Simulation summary

When a (001)-oriented surface of lanthanum manganese silicide LaMnSi<sub>2</sub> [Cmcm] (10.0 Å thick film) is calculated with DFT (PBEsol), the calculated band gap E<sub>g</sub> is 0.00 eV.
We ran DFT (PBE) on the (11-20) surface of SnSiGe2 [P3m1] (4.1 Å film, hydrogen-capped) and found that its calculated band gap E<sub>g</sub> is 2.61 eV.